Simulation summary

Sn₂YCsO₆ [I4̄2m, No. 121] was studied in SevenNet-l3i5 (machine-learned potential), where its formation energy per atom equals -1.88 eV per atom.
Cd₂PbI₆ [R3m, No. 160] was studied in PBE+D3(BJ), where its orientationally averaged effective hole mass (harmonic average) equals 1.153 m_e.
Within DFT-PBE, Nb₅TaAs₃P₃ [Cm, No. 8] (+3.6% shear strain between [010] and [001]) is found to have a DOS near EF (about ±0.4 eV) of 0.286 states/eV per atom.
Within PET-OMat-S (machine-learned potential), Zr6FeTe2 [P-62m] is found to have a volume per atom of 21.3 A^3/atom.
GaAlAs2 [P3m1] was studied in MACE-MPA-0 (machine-learned potential), where its C44 equals 26.44 GPa, its Poisson's ratio (Voigt–Reuss–Hill average) equals 0.309, its empirically estimated Vickers hardness equals 4.969 GPa, its longitudinal wave velocity of the polycrystalline aggregate equals 5.244 km/s, its transverse sound velocity vt of the polycrystalline aggregate equals 2.756 km/s and its elastic-constant Debye temperature TD equals 319.8 K.
Within HSEsol, a free-standing 2D crystal of La₂SSe₂ is found to have an IP of 7.45 eV.
Within rev-vdW-DF2, HfGeTi2O8 [Pmm2] (-3% biaxial strain in the (001) plane) (remark: doubtful) is found to have a me* of 3.88 m_e.
Al2Mo [P-3m1] was studied in PET-OMAD-S (machine-learned potential), where its formation energy per atom equals -0.15 eV per atom.
BiRbK₂Cl₆ [Fm3̄m, No. 225] (at 3 GPa) was studied in PET-OMAD-S (machine-learned potential), where its volume per atom equals 32.7 A^3/atom.
Within DFT-PBEsol, NiPt₃GeSi₃ [Pm, No. 6] (-1% uniaxial strain along [100]) is found to have a DOS near EF (about ±0.2 eV) of 0.282 states/eV per atom, an E(ε) − E(0) of 0.855 meV atom⁻¹ and a uniaxial tensile stress (negative in compression) of -1.978 GPa.
Within DFT-PBEsol, ScTlCaN₂ [R3m, No. 160] is found to have a density of 6.760 g/cm³, a mean distance to the closest neighbouring atom of 2.259 Å, a unit-cell edge length a of 3.403 Å, a c of 23.32 Å and an average distance from the Sc site to its 3 nearest neighbors of 2.123 Å.
Ge₂SiC [Cm, No. 8] was studied in vdW-DF-cx, where its DOS near EF (about ±0.2 eV) equals 0.050 states/eV per atom.
Within DFT (LDA), BaPbZr2O6 [Cm] is found to have a calculated minimum direct energy gap of 3.744 eV.
ThCr2Si2-type BaRh2As2 [I4/mmm] was studied in DFT-r2SCAN, where its DOS near EF (about ±0.2 eV) equals 0.655 states/eV per atom.
Within DFT-r2SCAN, tetragonal TiBaO₃ [P4mm, No. 99] is found to have a calculated energy band gap of 2.29 eV. Experimentally, it has a band gap of 3.25 eV.
face-centered tetragonal In was studied in DFT-PBE, where its density equals 6.929 g/cm³ and its mean distance to the closest neighbouring atom equals 3.356 Å. Measurements on In (I4/mmm) find a density of 7.31 g/cm³ (A6, 298 K).
Ni₃Ru₃Sc₂C₂ [P4̄m2, No. 115] (+2% biaxial strain in the (001) plane, other dimensions held) was studied in DFT-PBE, where its mean distance to the closest neighbouring atom equals 2.162 Å, its smallest first-neighbour distance of ruthenium equals 2.027 Å and its longest Ru–neighbour distance in the first coordination sphere equals 2.076 Å.
Within DFT-PBE, Co₄N [P4̄3m, No. 215] (remark: doubtful: it includes the strain energy of another functional's geometry) is found to have a formation energy per atom of 0.33 eV per atom.
Within DFT-PBE, ordered GaP₀.₂As₀.₈ [I4̄, No. 82] (-1.5% biaxial strain in the (001) plane) is found to have a calculated minimum direct energy gap of 0.499 eV. Experimentally, GaP0.2As0.8 (alloy, F-43m) has a band gap of 1.67 eV (polycrystal, 1e+17 carriers per cm³, 300 K, direct, electroreflectance).
Within HSE06@PBE, a sheet of HfZrSe4 (+1% biaxial strain in its plane) is found to have an IP of 6.13 eV.
ordered W₀.₅Mo₀.₅C [P6₃/mmc, No. 194] (+1.5% biaxial strain in the (0001) plane) was studied in PET-OMat-S (machine-learned potential), where its E(ε) − E(0) equals 10.11 meV atom⁻¹ and its average of the two in-plane principal stresses (tension taken as positive) equals 9.936 GPa.
InNi₆Lu₁₂ [Im3̄, No. 204] was studied in DFT-PBE, where its unit-cell edge length a equals 9.463 Å.
Within DFT (LDA), Sn₃CdO₄ [P4mm, No. 99] is found to have a me* of 1.03 m_e.
Within DFT-HSE06, SnGe₂O₆ [C222, No. 21] is found to have a calculated minimum direct energy gap of 4.392 eV.